{"compound": "GeSi3", "space_group": "P-4m2", "system": "Ag interstitial defect, ordered alloy", "method": "HSE", "remark": "a lower state may be missing; a less sure level; may be too deep; less sure for a partly filled d or f shell; this method missed its lab check", "transition level above valence band (+1/0) [eV]": 0.88, "transition level below conduction band (+1/0) [eV]": 0.04}